Compound & Symmetry & Case & Theory & Remark & Result \\
\hline
beta-silicon nitride & - & Pt$_{\mathrm{Si}}$ defect, charge +1, spin 1/2, about Cs symmetry, nucleus: N with 2 Si at 1.74 Å and 1 Pt at 1.84 Å, 1.84 Å from the atom with the most spin & DD-PBE0 on HSE06 geometries & - & isotropic ¹⁴N hfcc 11.9 MHz; dipolar hyperfine coupling T of ¹⁴N (A∥ = A$_{iso}$ + 2T) 8.19 MHz; C$_{Q}$(¹⁴N) -1.53 MHz; local spin population from Voronoi analysis 0.097 electrons \\
wurtzite AlN & P63mc & vacancy of N, charge +2, spin 1/2, about C3v symmetry, nucleus: N with 4 Al at 1.83 to 1.92 Å, 1.83 Å from the atom with the most spin, mean of 6 alike & HSE06 & - & isotropic ¹⁴N hfcc 3.46 MHz; dipolar hyperfine coupling T of ¹⁴N (A∥ = A$_{iso}$ + 2T) 1.00 MHz; C$_{Q}$(¹⁴N) 0.42 MHz; quadrupolar asymmetry parameter η$_{Q}$ 0.53; local spin population from Voronoi analysis 0.019 electrons; local s-channel spin population (PAW-sphere projection) 0.001 electrons \\
hexagonal gallium nitride & - & V$_{\mathrm{Ga}}$-As$_{\mathrm{N}}$ pair, charge -2, spin 1/2, about Cs symmetry, nucleus: N with 3 Ga at 1.87 to 1.88 Å, 2.77 Å from the atom with the most spin, mean of 3 alike & r²SCAN on HSE06 geometries & in a test radical the isotropic part was over 25% off the all-electron value & isotropic ¹⁴N hfcc 24.3 MHz; dipolar hyperfine coupling T of ¹⁴N (A∥ = A$_{iso}$ + 2T) 6.22 MHz \\
α-alumina & - & N$_{\mathrm{O}}$-C$_{\mathrm{O}}$ pair, charge 0, spin 1/2, about C1 symmetry, nucleus: N with 1 C at 1.54 Å and 3 Al at 1.84 to 1.95 Å, part of the defect, 1.54 Å from the atom with the most spin & r²SCAN on HSE06 geometries & in a test radical the isotropic part was over 25% off the all-electron value & isotropic ¹⁴N hfcc 5.09 MHz; dipolar hyperfine coupling T of ¹⁴N (A∥ = A$_{iso}$ + 2T) 4.70 MHz \\
c-boron nitride & - & B$_{\mathrm{i}}$ defect, charge 0, spin 1/2, about C2v symmetry, nucleus: N with 4 B at 1.52 to 1.58 Å, 2.23 Å from the atom with the most spin, mean of 4 alike & r²SCAN on HSE06 geometries & in a test radical the isotropic part was over 25% off the all-electron value & isotropic ¹⁴N hfcc 9.23 MHz; dipolar hyperfine coupling T of ¹⁴N (A∥ = A$_{iso}$ + 2T) 1.22 MHz \\
Si2N2O & Cmc21 & P on Si's site, charge 0, spin 1/2, about C1 symmetry, nucleus: N with 2 Si at 1.71 Å and 1 P at 1.81 Å, 1.81 Å from the atom with the most spin & PBEsol on HSE06 geometries & this charge is never the stable one & isotropic ¹⁴N hfcc 76.1 MHz; dipolar hyperfine coupling T of ¹⁴N (A∥ = A$_{iso}$ + 2T) 9.33 MHz; C$_{Q}$(¹⁴N) -2.33 MHz; local spin population from Voronoi analysis 0.203 electrons \\
4H-SiC & P63mc & interstitial N next to interstitial N, 4H polytype, charge +1, spin 1/2, about C1 symmetry, nucleus: N with 2 C at 1.42 to 1.43 Å and 1 Si at 1.67 Å, part of the defect and with the most spin & HSE06 & this charge is never the stable one & isotropic ¹⁴N hfcc 11.4 MHz; dipolar hyperfine coupling T of ¹⁴N (A∥ = A$_{iso}$ + 2T) 12.9 MHz; C$_{Q}$(¹⁴N) 3.25 MHz; quadrupolar asymmetry parameter η$_{Q}$ 0.21; local spin population from Voronoi analysis 0.216 electrons; local s-channel spin population (PAW-sphere projection) 0.007 electrons \\
IGZO (InGaZnO$_{4}$) & P2/m, no. 10 & Sn$_{\mathrm{Ga}}$-N$_{\mathrm{O}}$ pair, Ga and Zn ordered in rows, charge +1, spin 1/2, on the O site with 2 Ga and 2 Zn at a mean 2.03 Å, about C1 symmetry, nucleus: N with 1 Ga at 1.92 Å, 1 Zn at 1.98 Å and 1 Sn at 2.03 Å, part of the defect and with the most spin & DD-PBE0 on HSE06 geometries & - & isotropic ¹⁴N hfcc 29.7 MHz; dipolar hyperfine coupling T of ¹⁴N (A∥ = A$_{iso}$ + 2T) 38.8 MHz; C$_{Q}$(¹⁴N) 4.20 MHz; local spin population from Voronoi analysis 0.833 electrons \\